Simulation summary

Ga2S3 (monolayer, structure type α-In2Se3), at -4% biaxial strain, in a form with sixfold metals and the middle anion off-centre, on the polar form's lattice by r2SCAN+rVV10 (remark: not checked against measurements) → E − E_polar 111.34 meV per 5-atom cell
an α-In2Se3-type monolayer of AlGaSeTe2 (Te-Al-Se-Ga-Te from the bottom), the polar form is the one with its fourfold metal below, in a form with the polarity reversed, on its own relaxed lattice by DFT (PBEsol) (remark: not checked against measurements; the gap closes away from the polar form, so it's sensitive to the k-mesh; the polar form is unstable) → E − E_polar -376.89 meV per 5-atom cell
an α-In2Se3-type monolayer of GaInSe2Te (Se-Ga-Te-In-Se from the bottom), the polar form is the one with its fourfold metal below, in a form with sixfold metals and the middle anion centred (AbCaB), on its own relaxed lattice by DFT (PBEsol) (remark: not checked against measurements; rough, as the gap is nearly or fully closed; the gap closes away from the polar form, so it's sensitive to the k-mesh) → E − E_polar 73.77 meV per 5-atom cell
Ga2S2Se quintuple layer of α-In2Se3 type (Se-Ga-S-Ga-S from the top), relative to the fourfold-metal-below polar form, a polar AbBaC stacking on its own relaxed lattice by DFT (r2SCAN) (remark: not checked against measurements) → E − E_polar 7.32 meV per 5-atom cell
α-In2Se3-type monolayer of Al2SSe2 (S-Al-Se-Al-Se from the bottom), the polar form is the one with its fourfold metal below, in a form with sixfold metals and the middle anion off-centre, on the polar form's lattice by DFT (PBEsol) (remark: not checked against measurements) → E − E_polar 0.40 meV per 5-atom cell
an α-In2Se3-type monolayer of In2Te3, in a form with sixfold metals and the middle anion centred (AbCaB), on its own relaxed lattice by DFT (PBEsol) (remark: not checked against measurements; the gap closes away from the polar form, so it's sensitive to the k-mesh) → E − E_polar 59.01 meV per 5-atom cell
an α-In2Se3-type monolayer of Ga2SSe2 (Se-Ga-S-Ga-Se from the bottom), in a form with both metals fourfold, on the polar form's lattice by DFT (r2SCAN) (remark: not checked against measurements) → E − E_polar -3.70 meV per 5-atom cell
an α-In2Se3-type monolayer of AlInTe3 (Te-Al-Te-In-Te from the bottom), the polar form is the one with its fourfold metal below, in a form with sixfold metals and the middle anion off-centre, on its own relaxed lattice by DFT (LDA) (remark: not checked against measurements; the gap closes away from the polar form, so it's sensitive to the k-mesh) → E − E_polar -41.13 meV per 5-atom cell
Ga2O3 (monolayer, structure type α-In2Se3), in a form that is polar, but stacked as AbBaC, on the polar form's lattice by DFT (LDA) (remark: not checked against measurements) → E − E_polar 3.71 meV per 5-atom cell
an α-In2Se3-type monolayer of AlInSe3 (Se-Al-Se-In-Se from the bottom), the polar form is the one with its fourfold metal below, in a form with sixfold metals and the middle anion off-centre, on its own relaxed lattice by DFT (LDA) (remark: not checked against measurements) → E − E_polar -16.02 meV per 5-atom cell
Ga2Se3 (monolayer, structure type α-In2Se3), at -1% biaxial strain, in a form with both metals fourfold, on the polar form's lattice by DFT (LDA) (remark: not checked against measurements; the gap closes away from the polar form, so it's sensitive to the k-mesh) → E − E_polar 103.12 meV per 5-atom cell
α-In2Se3-type single layer of AlInSe2Te whose five atomic planes run Se, Al, Te, In, Se from the bottom up, relative to the polar form with its fourfold metal at the bottom, AbCaB form (both metals sixfold, middle anion centred), on the polar lattice by r2SCAN+rVV10 (remark: not checked against measurements) → E − E_polar 72.37 meV per 5-atom cell
an α-In2Se3-type monolayer of AlGaSSe2 (Se-Al-S-Ga-Se from the bottom), the polar form is the one with its fourfold metal below, in a form that is polar, but stacked as AbBaC, on its own relaxed lattice by DFT (r2SCAN) (remark: not checked against measurements; the polar form is unstable) → E − E_polar 1.66 meV per 5-atom cell
single-layer α-In2Se3-structured AlInS3 with atomic planes S/Al/S/In/S from the bottom up, relative to the polar form with its fourfold metal at the bottom, AbCaB form (both metals sixfold, middle anion centred), own relaxed lattice by DFT (r2SCAN) (remark: not checked against measurements) → E − E_polar 310.20 meV per 5-atom cell
single quintuple layer of In2SeTe2 in the α-In2Se3 type with Te-In-Se-In-Te atomic sheets from the bottom, in a form with sixfold metals and the middle anion centred (AbCaB), on its own relaxed lattice by r2SCAN+rVV10 (remark: not checked against measurements) → E − E_polar 275.89 meV per 5-atom cell
an α-In2Se3-type monolayer of GaInS2Se (S-Ga-Se-In-S from the bottom), the polar form is the one with its fourfold metal below, in a form with sixfold metals and the middle anion centred (AbCaB), on the polar form's lattice by HSE06 on r2SCAN+rVV10 geometries (remark: not checked against measurements) → E − E_polar 424.62 meV per 5-atom cell